Calculated properties

crystal & space group & system & functional & remark & mean distance from the doped site to its 8 nearest neighbours [Å] \\
\hline
tetragonal Ca$_{8}$As$_{5}$S & I$\bar{4}$ & Sn dopant on an As site (site 2 of 2), 1 in every 10 substituted & r²SCAN & doubtful: the cells may differ in a second way, such as a distortion that only some of them made, so their differences needn't come from the stated change & 3.191 \\